Simulation summary

compound & case & functional & remark & result \\
\hline
OH-terminated amorphous SiO$_{2}$ (4.1 OH nm⁻²) & benzotriazole adsorbed, 1.45 nm² supercell & HSE06-D3(BJ)//r2SCAN+rVV10 & not checked against measurements; one patch of a glass that a learned potential made; the slab has a lower form & energy change on adsorption of the intact molecule (negative if bound) -1.55 eV \\
clean Cu(110) & reaction aniline → NHPh* + H* (by N-H scission), 1.08 nm² supercell & optB88-vdW//r2SCAN+rVV10 & not checked against measurements & reaction energy from the separated reactants to the adsorbed products, with the surface annealed -0.92 eV \\